Compound  Space group  Functional  Principal component of the electric field gradient at the lanthanum site [×10²¹ V/m²]  Electric field gradient asymmetry η at the lanthanum nucleus  Size of the La NMR quadrupolar coupling C$_Q$ [MHz]  Highest pure quadrupole resonance frequency of lanthanum [MHz]  Principal component of the electric field gradient at the manganese site [×10²¹ V/m²]  Electric field gradient asymmetry η at the manganese nucleus
lanthanum manganese fluoride (LaMnF$_5$)  C2/c, #15  r2SCAN+U  -8.19  0.23  40.8  8.70  4.19  0.82